Computed values

Within r2SCAN+rVV10, Au<sub>2</sub>Sb<sub>3</sub> (#166) is found to have a shear modulus of 24 GPa and a Young's modulus of 66 GPa.
Within r2SCAN, ScHfNi2 (Fm-3m) is found to have a shear modulus of 51 GPa and a Young's modulus of 135 GPa.
tungsten dioxide (WO<sub>2</sub>) (#60) was studied in r2SCAN, where its shear modulus equals 132.5 GPa and its Young's modulus equals 345 GPa.
Pt<sub>3</sub>V (#194) was studied in PBE, where its shear modulus equals 73.8 GPa and its Young's modulus equals 201 GPa.
Within r2SCAN, ReTa (#221) (treated as non-magnetic) is found to have a shear modulus of 160 GPa and a Young's modulus of 407 GPa.
Within r2SCAN, Lu<sub>2</sub>NaOF<sub>5</sub> (#1) is found to have a shear modulus of 59.9 GPa and a Young's modulus of 153 GPa.
Within r2SCAN, OsCeB<sub>4</sub> (#65) is found to have a shear modulus of 191 GPa and a Young's modulus of 454 GPa.
Within r2SCAN, Ni<sub>2</sub>Zr<sub>2</sub>H (#6) is found to have a shear modulus of 55 GPa and a Young's modulus of 147 GPa.
Within PBE, GdMg7 (Im-3m) is found to have a shear modulus of 20 GPa and a Young's modulus of 50 GPa.
Within r2SCAN+U, FeO(OH) (Pca21) is found to have a shear modulus of 89 GPa and a Young's modulus of 224 GPa.
Ni<sub>4</sub>LaB (#191) was studied in r2SCAN, where its shear modulus equals 71 GPa and its Young's modulus equals 185 GPa.
Within r2SCAN, UCsO<sub>3</sub>Br (#11) is found to have a shear modulus of 13 GPa and a Young's modulus of 33 GPa.
Within r2SCAN+U, iron(III) tantalate (FeTaO<sub>4</sub>) (#65) is found to have a shear modulus of 104 GPa and a Young's modulus of 269 GPa.
BePr<sub>2</sub>Si<sub>2</sub>B<sub>3</sub> (#65) was studied in PBE, where its shear modulus equals 91 GPa and its Young's modulus equals 216 GPa.
LuC<sub>8</sub> (#191) was studied in r2SCAN, where its shear modulus equals 118 GPa and its Young's modulus equals 296 GPa.
Nb3Sb2Te5 (I-43m) was studied in r2SCAN, where its shear modulus equals 70 GPa and its Young's modulus equals 170 GPa.
enargite Cu<sub>3</sub>AsS<sub>4</sub> was studied in r2SCAN, where its shear modulus equals 37 GPa and its Young's modulus equals 96 GPa. Measurements on Cu3AsS4 (phase not stated) find a shear modulus of 47.5 GPa (298 K, ultrasound) and a Young's modulus of 132 GPa (298 K).
K2Cd2BP3 (Cmcm) was studied in r2SCAN, where its shear modulus equals 17 GPa and its Young's modulus equals 45 GPa.
Eu<sub>2</sub>PI (#166) was studied in r2SCAN, where its shear modulus equals 23.3 GPa and its Young's modulus equals 56 GPa.
Within r2SCAN+rVV10, Cu2BrCl (P-4m2) is found to have a shear modulus of 9 GPa and a Young's modulus of 27 GPa.
Within r2SCAN+rVV10, Be<sub>2</sub>I<sub>3</sub>Br (#17) is found to have a shear modulus of 12 GPa and a Young's modulus of 29 GPa.
AlGa<sub>5</sub>V<sub>2</sub> (#123) was studied in r2SCAN, where its shear modulus equals 95.5 GPa and its Young's modulus equals 231 GPa.
MnFeBe4 (P-3m1) was studied in r2SCAN, where its shear modulus equals 156.1 GPa and its Young's modulus equals 336 GPa.
Within r2SCAN, Co2Si-type dinickel germanide (treated as non-magnetic) is found to have a shear modulus of 48 GPa and a Young's modulus of 133 GPa.